Calculations on a zinc atom occupying a germanium lattice site (site 1 of 2) in Ni2Ge (P-62m) (sublattice concentration 1/9) with SCAN+rVV10 yield a density of states within about 0.4 eV of the Fermi level of 0.646 states/eV per atom.
With HSE06 hybrid DFT, we obtain for Ag substituting for Ti in TiSi2 (P3212) (1 in 9) a density of states within about 0.4 eV of the Fermi level of 0.280 states/eV per atom.
With r2SCAN meta-GGA, we obtain for VW7 (P4/mmm) a density of states within about 0.4 eV of the Fermi level of 0.386 states/eV per atom.
Calculations on a selenium atom occupying a ruthenium lattice site in RuO2 (Pa-3) (6.25% Se doping) with HSE06 hybrid DFT yield a density of states within about 0.4 eV of the Fermi level of 0.270 states/eV per atom.
Calculations on W5Mo4 (I4/mmm) with r2SCAN meta-GGA yield a density of states within about 0.4 eV of the Fermi level of 0.496 states/eV per atom.
Calculations on Fe13Co2Pt (P4/mmm) with HSE06 hybrid DFT yield a density of states within about 0.4 eV of the Fermi level of 0.362 states/eV per atom, a spin polarisation near the Fermi level of -41.96 % and a largest spin moment on one atom of 3.114 μB.
With r2SCAN+SOC, we obtain for La2Au4Ga3Sb (P-4m2) a density of states within about 0.4 eV of the Fermi level of 0.449 states/eV per atom.
With AM05, we obtain for Ta substituting for Ti in Ti4O5 (I4/m) (25% Ta) a density of states within about 0.4 eV of the Fermi level of 0.430 states/eV per atom.
Calculations on Ru with BLYP yield a density of states within about 0.4 eV of the Fermi level of 0.808 states/eV per atom.
With BEEF-vdW, we obtain for a strontium atom occupying a barium lattice site (next to 2 Ga and 6 Pt) in Ba3Pt3Ga (P-1) (sublattice concentration 1/12) a density of states within about 0.4 eV of the Fermi level of 0.453 states/eV per atom.
With HSE06 hybrid DFT, we obtain for Cu substituting for Au in TiAu4Zn3 (P4/mmm) (1 in 16) a density of states within about 0.4 eV of the Fermi level of 0.367 states/eV per atom.
Calculations on an indium atom occupying a tin lattice site in AuSnSb2 (I-42d) (sublattice concentration 1/8) with BEEF-vdW yield a density of states within about 0.4 eV of the Fermi level of 0.464 states/eV per atom.
Calculations on a lead atom occupying a tantalum lattice site in D022 TaAl3 (I4/mmm) (sublattice concentration 1/9) with HSE06 hybrid DFT yield a density of states within about 0.4 eV of the Fermi level of 0.214 states/eV per atom.
Calculations on a tin atom occupying a germanium lattice site in Ti4GeN2 (Cmcm) (sublattice concentration 1/6) with HSE06 hybrid DFT yield a density of states within about 0.4 eV of the Fermi level of 0.356 states/eV per atom.
With HSEsol, we obtain for a nickel atom occupying a palladium lattice site (site 2 of 3) in Ba2Pd4SnSb3 (C222) (sublattice concentration 1/12) a density of states within about 0.4 eV of the Fermi level of 0.416 states/eV per atom.
With HISS+SOC, we obtain for Zr substituting for Ti (site 1 of 3) in HfTi5N5 (C2/m) (20% Zr) a density of states within about 0.4 eV of the Fermi level of 0.308 states/eV per atom.